Computed values

Compound; Symmetry; System; Functional; Lowest optical-branch frequency at the BZ center (negative for an imaginary mode) [cm-1]
NbMoGe₂Si₂; F222; -; PET-OMat-S (machine-learned potential); 127.6
K₄PBr; R3̄m; -; PET-OMAD-S (machine-learned potential); 50.81
As2Se3; -; sheet; LDA; 22.02
lithium gallium selenide LiGaSe₂; Ibam; -; MACE-MPA-0 (machine-learned potential); 67.85
Co-Ni compound Co₇Ni; Pmm2; -; MEAM (force field); 155.9
GeSi7; Pm; +3% shear strain between [010] and [100]; GFN1-xTB (tight binding); 73.92
LaZnPO; P4/nmm; +1% biaxial strain in (100), no Poisson relaxation; PBE; 51.51
hexagonal-diamond Ge; P6₃/mmc; uniaxial [112̄0] strain of +2%; Tersoff (force field); 108.4